{"formula": "As2SeS2", "case": "atomically thin sheet", "xc": "DFT-PBE", "energy of formation [eV/atom]": -0.12}
{"formula": "YOH", "sg": "P4/nmm, tetragonal", "xc": "DFT (LDA)", "remark": "doubtful: it includes the strain energy of another functional's geometry", "energy of formation [eV/atom]": -2.58}
{"formula": "RuO2", "sg": "P4_2/mnm, tetragonal", "xc": "DFT-PBE", "remark": "doubtful: it includes the strain energy of another functional's geometry", "energy of formation [eV/atom]": -1.02, "measured": "formation enthalpy -72.8 kcal/mol (298 K)"}
{"formula": "Sn3PbI8", "sg": "P-3m1, trigonal", "xc": "PBE+D3(BJ)", "energy of formation [eV/atom]": -0.85}
{"formula": "Na3BSe3", "sg": "C2/c", "xc": "r2SCAN+D3(BJ)", "energy of formation [eV/atom]": -0.98}
{"formula": "HfZrTi4N6", "sg": "Pm, monoclinic", "xc": "MACE-MPA-0 (machine-learned potential)", "energy of formation [eV/atom]": -1.74}
{"formula": "1T-TiSe2", "case": "atomically thin sheet, 1L", "xc": "PBE+D3(BJ)", "energy of formation [eV/atom]": -1.00}
{"formula": "CuCo4AlSe8", "sg": "F-43m, cubic", "xc": "DFT (LDA)", "remark": "doubtful: it includes the strain energy of another functional's geometry", "energy of formation [eV/atom]": -0.39}
{"formula": "Li2VAlO4", "sg": "Pmmn, orthorhombic", "xc": "DFT-PBE", "remark": "doubtful: it includes the strain energy of another functional's geometry", "energy of formation [eV/atom]": -2.38}
{"formula": "Pt2GeSi", "sg": "P2_1/c, monoclinic", "xc": "PET-OMAD-S (machine-learned potential)", "energy of formation [eV/atom]": -0.62}
{"formula": "TaSnS4", "sg": "P2/m, monoclinic", "xc": "PBE+D3(BJ)", "energy of formation [eV/atom]": -0.79}
{"formula": "SnGeSi2O8", "sg": "P1, triclinic", "xc": "DFT-r2SCAN", "remark": "doubtful: it includes the strain energy of another functional's geometry", "energy of formation [eV/atom]": -2.25}